DFT results

Calculations on Ba<sub>4</sub>NBr<sub>4</sub>F (I222, orthorhombic) with r²SCAN, under hydrostatic pressure yield a bulk modulus under hydrostatic pressure of 25 GPa.
With r²SCAN+rVV10, under hydrostatic pressure, we obtain for Na5Ag2Cl7 (I4/mmm) a bulk modulus under hydrostatic pressure of 35 GPa.
Calculations on NaAu2P3 (C2/c) with r²SCAN+rVV10, under hydrostatic pressure yield a bulk modulus under hydrostatic pressure of 52 GPa.
With r²SCAN, under hydrostatic pressure, we obtain for LiBF<sub>4</sub> (Cc, monoclinic) a bulk modulus under hydrostatic pressure of 5 GPa.
Calculations on Cr3Si11O16Se9 (P-3m1) with r²SCAN+rVV10, under hydrostatic pressure yield a bulk modulus under hydrostatic pressure of 29 GPa.
With r²SCAN, under hydrostatic pressure, we obtain for Cs<sub>2</sub>PbHgF<sub>6</sub> (Fm-3m, cubic) a bulk modulus under hydrostatic pressure of 15 GPa.
With r²SCAN+rVV10, under hydrostatic pressure, we obtain for Pb<sub>2</sub>ScNbO<sub>6</sub> (R3, rhombohedral) a bulk modulus under hydrostatic pressure of 117 GPa.
Calculations on EuSO4 (I41/a) with r²SCAN+rVV10, under hydrostatic pressure yield a bulk modulus under hydrostatic pressure of 92 GPa.
With r²SCAN+rVV10, under hydrostatic pressure, we obtain for orthorhombic K<sub>3</sub>SbS<sub>4</sub> a bulk modulus under hydrostatic pressure of 19 GPa.
Calculations on Ba2ScPaO6 (No. 225) with r²SCAN yield a bulk modulus under hydrostatic pressure of 139 GPa and a maximum phonon frequency ω<sub>max</sub> at the Gamma point (no NAC) of 777 1/cm.